{"compound": "Ta2AlC", "space_group": "P6_3/mmc, #194", "system": "Zn(i)", "method": "r²SCAN", "Zn magnetic moment [μB]": 0, "Ω_rel [Å³]": 9.8, "shortest Zn-Al interatomic distance [Å]": 2.27, "shortest Zn-Ta interatomic distance [Å]": 2.80}